crystal & space group & system & theory & remark & result \\
\hline
Sc₃Ni₄Ge₄ & Immm & r²SCAN geometry, a < b < c setting & PBEsol + Boltzmann transport with a constant relaxation time & the same calculation in r2SCAN missed its lab check on Hall coefficients for a constant mean free path & normal Hall coefficient at 295 K (low field along a, negative for n-type conduction) 3.29 ×10⁻¹⁰ m³/C; weak-field ordinary Hall coefficient at 295 K with the magnetic field along the b axis 2.10 ×10⁻¹⁰ m³/C; low-field ordinary RH (295 K, H ∥ c) 0.100 ×10⁻¹⁰ m³/C; orientationally averaged weak-field ordinary Hall coefficient at 295 K 1.83 ×10⁻¹⁰ m³/C \\
reaction Me-amd* + O* → CH3NC(CH3)NCH2* + OH* on Ru(0001) & - & Me-amd: N,N'-dimethylacetamidinate & optB88-vdW//rev-vdW-DF2 & not checked against measurements & ΔE of reaction with adsorbates at infinite separation 0.36 eV \\
Ni₂Si & Pnma & O hopping between interstitial positions, fastest direction: [010], at 1 bar H₂O and 1 bar H₂, dilute limit, compound formation neglected & r2SCAN+rVV10 + harmonic transition-state theory on rescaled r2SCAN geometries and vibrations & not checked against measurements & common logarithm of the permeability coefficient in atoms per metre per second at 100 °C -25.5; common logarithm of the permeability coefficient in atoms per metre per second at 400 °C -5.3; common logarithm of the permeability coefficient in atoms per metre per second at 800 °C 4.3 \\
diamond cubic Si & - & defect pair of a substitutional Ge impurity and a substitutional In impurity, charge -1, atom: In with 3 Si at 2.51 Å and 1 Ge at 2.55 Å, part of the defect & r2SCAN ΔSCF & such values missed their lab check, which had only other elements; one k-point can split like atoms by about 0.3 eV & ΔEB(In 3d) relative to In_Si (q = -1) 0.02 eV; In 3d initial-state CLS vs. In_Si (q = -1) 0.01 eV; final-state component of the In 3d CLS (vs. In_Si with q = -1) 0.01 eV \\
F in place of one Si atom 4.9 Å below the Ni/Si-terminated NiSi(111) surface & - & axes b < a < c & RPBE on rescaled rev-vdW-DF2 geometries & the same calculation in rev-vdW-DF2 missed its lab check on pure metals & E_f(F_Si) vs. HF(g) − 0.5 H₂(g) and solid Si 2.93 eV \\
gaseous ZrF3(OH)⁺ & - & doublet, cation of: trifluoro(hydroxo)zirconium & ωB97X-D3(BJ) & - & central atom–ligand distance d(Zr–F) 1.854 angstrom; interatomic distance d(Zr-O) 2.284 angstrom; θ_min(F–Zr–F) 113 degrees; largest F–Zr–F bond angle 114 degrees; minimum F-Zr-O angle 101 degrees; maximum bond angle θ(F-Zr-O) 108 degrees \\
gaseous N,N-dimethylpropylamine (NMe2Pr) & - & N atom (bonded to 3 C), gas phase, single molecule & PBEsol ΔSCF on r2SCAN+rVV10 geometries & - & N 1s ionization potential (IP, relative to vacuum, aligned to one experimental line) 404.67 eV; nitrogen 1s core-electron binding energy shift (ΔCEBE) from N bonded to 3 H in gaseous NH₃ -0.84 eV \\
gaseous MoMe(CO)2⁻ & - & triplet, anion of: dicarbonyl(methyl)molybdenum & PBE0-D3(BJ)//ωB97X-D3(BJ) & a ground state's spin is unsure & singlet energy relative to the triplet (without ZPE) 0.05 eV \\
cleavage of the Si–Ge bond by aqueous HF₂⁻ in the Si(SiH₃)₂(OH)-GeH₃ cluster model of SiGe & - & associative pathway, 3 additional explicit waters, etchant concentration 1 mol/L & PBE0-D3(BJ)/SMD//B3LYP-D4 & this method missed its lab check & Gibbs free energy of the reactant complex relative to the separated reactants at 25 °C 19.1 kJ mol⁻¹; free energy of activation from the separated reactants to the first transition state at 25 °C (Si–F bond formation with 2 hydrogen transfers) 54.9 kJ mol⁻¹; ΔG(INT1, adduct) at 25 °C relative to separated reactants 45.4 kJ mol⁻¹; Gibbs energy of the 2nd intermediate with respect to the infinitely separated reactants at 25 °C (bond ruptured, new group attached to the centre) 48.3 kJ mol⁻¹; G_rel of the product complex (25 °C, reference: infinitely separated reactants) -45.0 kJ mol⁻¹ \\
gaseous GeH2(PH3)⁺ & - & doublet, cation of: dihydrido(phosphine)germanium & ωB97X-D3(BJ) & - & Hirshfeld charge of the germanium atom 0.39 e; Hirshfeld atomic charge of each terminal H bound to the Ge centre 0.01 e; Hirshfeld charge on PH3 0.59 e; Hirshfeld atomic spin population of germanium 0.78; Hirshfeld spin population per terminal H on the central Ge 0.06; Hirshfeld spin population on the PH₃ ligand 0.11 \\
amorphous In-Ga-Zn oxide (In:Ga:Zn = 5:1:3) & - & O atom (bonded to 3 In and 1 Zn at 1.92 to 2.30 Å), defect-free, quenched sample 2 & r²SCAN & such values missed their lab check; a learned potential made the glass & ¹⁷O quadrupole coupling C_Q (eQV_zz/h) 2.97 MHz; quadrupolar asymmetry 0.31 \\
a 6-atom Ta cluster on bare cubic TaN(100), distorted & - & lowest form found, unreacted with the surface & RPBE & the same calculation in r2SCAN+rVV10 missed its lab check; rests on an intact structure that is metastable against reacting with the surface; a soft, vacancy-free slab, unlike the real crystal & energy per atom to break the cluster up completely into isolated adatoms on the surface 1.81 eV; single-atom removal energy, referenced to an isolated adatom on the surface 2.68 eV; per-atom energy with the bulk metal as zero 1.34 eV; energy released per atom on forming the adsorbed cluster from free gas-phase atoms (positive if exothermic) 6.13 eV; dissociation energy into adsorbed 3-atom and 3-atom clusters 3.67 eV \\